Computed values

Q: What does r2SCAN meta-GGA give for Na2ZnPt2O6 (C2/m)?
A: The calculated E_g^dir (with SOC) is 2.45 eV.

Task: estimate the r²SCAN+rVV10 result for monoclinic Rb3K2TlI6 (C2/m).
Answer: calculated E_g^dir (with SOC) 3.51 eV

Q: What does r²SCAN+rVV10 give for monoclinic NaIBr (C2/m)?
A: The calculated E_g^dir (with SOC) is 1.48 eV.

Q: What does r²SCAN+rVV10 give for rhombohedral RbNa2ScI6 (R3)?
A: The calculated E_g^dir (with SOC) is 2.55 eV.

Task: estimate the r²SCAN+rVV10 result for Rb2Pt3S4 (Fmmm).
Answer: calculated E_g^dir (with SOC) 1.69 eV

Q: What does r²SCAN+rVV10 give for NaSn(HPO4)F (Pnma)?
A: The calculated E_g^dir (with SOC) is 4.24 eV.

Task: estimate the r²SCAN+rVV10 result for triclinic WTe3SeBr (P-1).
Answer: calculated E_g^dir (with SOC) 0.99 eV

Task: estimate the r2SCAN meta-GGA result for tetragonal Li2TlTaS4 (I-42m).
Answer: calculated E_g^dir (with SOC) 2.29 eV